Computed values

an O vacancy near the interface of amorphous SiO2 on amorphous InGaZnO4, 5.6 Å into the amorphous SiO2 from interface 1 by TASK (remark: one site in one model; one charge is only metastable; the same calculation in HSE06 missed its lab check) -> trap energy E$_T$ − E$_V$ for the +1/0 transition, with respect to the a-InGaZnO$_4$ valence band 2.52 eV
an O vacancy near the interface of amorphous Al2O3 on amorphous InGaZnO4, 0.4 Å into the amorphous Al2O3 from interface 2 by HISS (remark: one site in one model; a metastable level in HSE06; the same calculation in HSE06 missed its lab check) -> trap energy E$_T$ − E$_V$ for the +1/0 transition, with respect to the a-InGaZnO$_4$ valence band 3.08 eV
an O vacancy with added 2 H near the interface of amorphous HfO2 on amorphous InGaZnO4, 2.4 Å into the amorphous InGaZnO4 from interface 1 by TASK (remark: one site in one model; a metastable level in HSE06; the glass itself may hold the carrier; includes a wider rearrangement of the stack; the same calculation in HSE06 missed its lab check) -> trap energy E$_T$ − E$_V$ for the +1/0 transition, with respect to the a-InGaZnO$_4$ valence band 2.40 eV